{"formula": "amorphous Ga-Zn mixed oxide with a molar Ga-to-Zn ratio of 1:2", "case": "Zn atom (with a share of the trapped electrons; neighbours O at 2.05, 2.07 and 2.12 Å; nearest metal Zn at 2.38 Å; 1.41 Å from the defect) at an O vacancy with one H 4.0 Å away (charge -1; as H on metal; the missing O was bonded to 1 Ga and 2 Zn; the metals nearest to the vacant site are Zn at 1.4 Å, Zn at 1.7 Å, Ga at 2.1 Å, Ga at 3.1 Å and Zn at 3.2 Å)", "xc": "HSE06 on r²SCAN geometries", "remark": "such values missed their lab check; a learned potential made the glass; metals trap two of the electrons, and in HSE06 such forms are almost never as stable as charge +1", "quadrupole coupling C_Q of ⁶⁷Zn [MHz]": 15.1, "field-gradient asymmetry η": 0.36}
{"formula": "amorphous In-Zn mixed oxide with a molar In-to-Zn ratio of 1:3", "case": "Zn atom (bonded to 4 O; 3.42 Å from the defect) at an O vacancy holding one H (charge -1; as H on metal; the missing O was bonded to 2 In and 2 Zn; nearest metals Zn at 1.9 Å, In at 1.9 Å, Zn at 2.1 Å, In at 2.4 Å and Zn at 2.7 Å)", "xc": "LAK on r²SCAN geometries", "remark": "such values missed their lab check; a learned potential made the glass; it may ionize in a larger cell; metals trap two of the electrons, and in HSE06 such forms are almost never as stable as charge +1", "quadrupole coupling C_Q of ⁶⁷Zn [MHz]": 16.8}
{"formula": "amorphous Ga-Zn oxide (Ga:Zn = 1:1)", "case": "Zn atom (bonded to 5 O; to 4 O without the defect; 3.97 Å from the defect) at interstitial H (charge -1; as a hydroxyl; nearest metals Zn at 2.2 Å, Zn at 2.4 Å, Ga at 2.5 Å, Ga at 3.0 Å and Ga at 3.0 Å)", "xc": "DFT (r2SCAN)", "remark": "such values missed their lab check; a learned potential made the glass; metals trap two of the electrons; includes a lasting rearrangement of the glass", "quadrupole coupling C_Q of ⁶⁷Zn [MHz]": 16.6, "field-gradient asymmetry η": 0.63}
{"formula": "amorphous In-Ga-Zn oxide (In:Ga:Zn = 5:1:6)", "case": "Zn atom (bonded to 4 O; 3.91 Å from the defect) at interstitial H (charge +1; as a hydroxyl; nearest metals Ga at 2.6 Å, In at 2.7 Å, In at 2.8 Å, In at 2.9 Å and Zn at 3.3 Å)", "xc": "LAK on r²SCAN geometries", "remark": "such values missed their lab check; a learned potential made the glass", "quadrupole coupling C_Q of ⁶⁷Zn [MHz]": 19.7}
{"formula": "amorphous In-Zn mixed oxide with a molar In-to-Zn ratio of 2:1", "case": "Zn atom (bonded to 4 O at 2.01 to 2.08 Å), quenched sample no. 5, free of defects", "xc": "r²SCAN with semicore states", "remark": "such values missed their lab check; a learned potential made the glass", "quadrupole coupling C_Q of ⁶⁷Zn [MHz]": 22.0}
{"formula": "amorphous Ga-Zn mixed oxide with a molar Ga-to-Zn ratio of 1:5", "case": "Zn atom (bonded to 4 O at 1.91 to 2.17 Å), quenched sample no. 7, free of defects", "xc": "r²SCAN with semicore states", "remark": "such values missed their lab check; a learned potential made the glass", "quadrupole coupling C_Q of ⁶⁷Zn [MHz]": 28.9}
{"formula": "low-density amorphous structure of InGaZnO₄ at 5.24 grams per cubic centimetre", "case": "Zn atom (bonded to 4 O; to 5 O without the defect; 2.73 Å from the defect) at interstitial H (charge +1; as a hydroxyl; nearest metals Ga at 2.4 Å, In at 2.6 Å, Zn at 2.7 Å, Ga at 2.9 Å and Zn at 3.4 Å)", "xc": "LAK on r²SCAN geometries", "remark": "such values missed their lab check; a learned potential made the glass", "quadrupole coupling C_Q of ⁶⁷Zn [MHz]": 14.8}
{"formula": "non-crystalline In–Ga–Zn oxide with [In]:[Ga]:[Zn] = 1:3:2", "case": "Zn atom (bonded to 4 O; 3.26 Å from the defect) at an O vacancy holding one H (charge -1; as H on metal; the missing O was bonded to 2 Ga and 2 Zn; nearest metals Ga at 1.8 Å, Zn at 2.2 Å, Ga at 2.4 Å, Zn at 3.3 Å and Ga at 3.6 Å)", "xc": "HSE06 on r²SCAN geometries", "remark": "such values missed their lab check; a learned potential made the glass; metals trap two of the electrons, and in HSE06 such forms are almost never as stable as charge +1", "quadrupole coupling C_Q of ⁶⁷Zn [MHz]": 12.0}
{"formula": "amorphous In-Ga-Zn oxide (In:Ga:Zn = 2:1:1)", "case": "Zn atom (neighbours O at 1.96, 2.02, 2.03 and 2.29 Å; H at 1.84 Å; nearest metal Ga at 2.88 Å; 1.77 Å from the defect) at an O vacancy holding one H (charge +1; as H on metal; the missing O was bonded to 1 In, 2 Ga and 1 Zn; nearest metals Ga at 1.8 Å, Zn at 1.8 Å, In at 2.2 Å, Ga at 2.9 Å and In at 3.7 Å)", "xc": "LAK on r²SCAN geometries", "remark": "such values missed their lab check; a learned potential made the glass", "quadrupole coupling C_Q of ⁶⁷Zn [MHz]": 21.5, "field-gradient asymmetry η": 0.65}
{"formula": "non-crystalline In–Ga–Zn oxide with [In]:[Ga]:[Zn] = 4:2:3", "case": "Zn atom (bonded to 4 O; 3.40 Å from the defect) at an O vacancy with one H 2.2 Å away (charge -1; as H on metal; the missing O was bonded to 1 In, 1 Ga and 2 Zn; the metals nearest to the vacant site are Zn at 1.4 Å, Ga at 1.5 Å, Zn at 2.0 Å, In at 2.4 Å and Zn at 3.4 Å)", "xc": "LAK on r²SCAN geometries", "remark": "such values missed their lab check; a learned potential made the glass; it may ionize in a larger cell; metals trap two of the electrons, and in HSE06 such forms are almost never as stable as charge +1", "quadrupole coupling C_Q of ⁶⁷Zn [MHz]": 8.0}
{"formula": "amorphous In-Zn oxide (In:Zn = 1:5)", "case": "Zn atom (bonded to 4 O; 3.54 Å from the defect) at interstitial H (charge -1; as H on metal; nearest metals Zn at 1.6 Å, Zn at 1.7 Å, Zn at 2.9 Å, Zn at 3.2 Å and Zn at 3.2 Å)", "xc": "LAK on r²SCAN geometries", "remark": "such values missed their lab check; a learned potential made the glass; usually not the lowest form at this charge; includes a lasting rearrangement of the glass; the sign means little, as η is near 1", "quadrupole coupling C_Q of ⁶⁷Zn [MHz]": -12.1}
{"formula": "non-crystalline In–Ga–Zn oxide with [In]:[Ga]:[Zn] = 2:1:2", "case": "Zn atom (bonded to 4 O; 2.45 Å from the defect) at an O vacancy (charge +2; the missing O was bonded to 1 In and 3 Zn; nearest metals Zn at 1.9 Å, Zn at 2.4 Å, Zn at 2.4 Å, In at 2.6 Å and Zn at 3.1 Å)", "xc": "DFT (r2SCAN)", "remark": "such values missed their lab check; a learned potential made the glass", "quadrupole coupling C_Q of ⁶⁷Zn [MHz]": -19.8, "field-gradient asymmetry η": 0.69}
{"formula": "amorphous Ga-Zn mixed oxide with a molar Ga-to-Zn ratio of 2:1", "case": "Zn atom (bonded to 5 O; 3.65 Å from the defect) at an O vacancy (charge +2; the missing O was bonded to 2 Ga and 1 Zn; nearest metals Ga at 2.0 Å, Ga at 2.3 Å, Zn at 2.5 Å, Ga at 3.1 Å and Ga at 3.4 Å)", "xc": "LAK on r²SCAN geometries", "remark": "such values missed their lab check; a learned potential made the glass; includes a lasting rearrangement of the glass; the sign means little, as η is near 1", "quadrupole coupling C_Q of ⁶⁷Zn [MHz]": -23.6}
{"formula": "amorphous In-Zn mixed oxide with a molar In-to-Zn ratio of 1:1", "case": "Zn atom (bonded to 5 O at 1.98 to 2.17 Å), quenched sample no. 6, free of defects", "xc": "LAK on r²SCAN geometries", "remark": "such values missed their lab check; a learned potential made the glass", "quadrupole coupling C_Q of ⁶⁷Zn [MHz]": 21.8}
{"formula": "amorphous In-Ga-Zn oxide (In:Ga:Zn = 1:3:6)", "case": "Zn atom (bonded to 4 O at 1.91 to 2.01 Å), defect-free, quenched sample 8", "xc": "r²SCAN with semicore states", "remark": "such values missed their lab check; a learned potential made the glass; the sign means little, as η is near 1", "quadrupole coupling C_Q of ⁶⁷Zn [MHz]": -21.5}
{"formula": "amorphous In-Zn oxide (In:Zn = 1:2)", "case": "Zn atom (bonded to 4 O at 1.92 to 2.03 Å), defect-free, quenched sample 4", "xc": "r²SCAN with semicore states", "remark": "such values missed their lab check; a learned potential made the glass", "quadrupole coupling C_Q of ⁶⁷Zn [MHz]": 21.2}
{"formula": "non-crystalline In–Ga–Zn oxide with [In]:[Ga]:[Zn] = 1:2:1", "case": "Zn atom (bonded to 4 O at 1.91 to 2.07 Å), quenched sample no. 8, free of defects", "xc": "r²SCAN with semicore states", "remark": "such values missed their lab check; a learned potential made the glass", "quadrupole coupling C_Q of ⁶⁷Zn [MHz]": 25.9}
{"formula": "amorphous In-Ga-Zn oxide (In:Ga:Zn = 1:1:4)", "case": "Zn atom (bonded to 4 O; 3.93 Å from the defect) at an O vacancy with one H 4.2 Å away (charge -1; as H on metal; the missing O was bonded to 4 Zn; the metals nearest to the vacant site are Zn at 1.5 Å, Zn at 1.7 Å, In at 2.1 Å, Zn at 2.7 Å and Zn at 3.3 Å)", "xc": "HSE06 on r²SCAN geometries", "remark": "such values missed their lab check; a learned potential made the glass; it may ionize in a larger cell; metals trap two of the electrons, and in HSE06 such forms are almost never as stable as charge +1", "quadrupole coupling C_Q of ⁶⁷Zn [MHz]": 16.9}
{"formula": "non-crystalline In–Ga–Zn oxide with [In]:[Ga]:[Zn] = 2:1:3", "case": "Zn atom (bonded to 4 O and 1 H; to 4 O without the defect; 1.66 Å from the defect) at interstitial H (charge -1; as H on metal; nearest metals Zn at 1.6 Å, Zn at 1.7 Å, Zn at 2.8 Å, Zn at 2.8 Å and Ga at 3.0 Å)", "xc": "LAK on r²SCAN geometries", "remark": "such values missed their lab check; a learned potential made the glass; usually not the lowest form at this charge", "quadrupole coupling C_Q of ⁶⁷Zn [MHz]": 17.4}